## NO adsorbed on Mo(110) precovered with 2.3 acac per nm², 1.75 nm² cell, acac: acetylacetonate
rev-vdW-DF2 results
remark: the layer has a lower arrangement that the search missed
closest N(ads)–Mo(surf) contact: 1.95 Å
closest O(ads)–Mo(surf) contact: 2.09 Å
N–O bond length in the adsorbate: 1.46 Å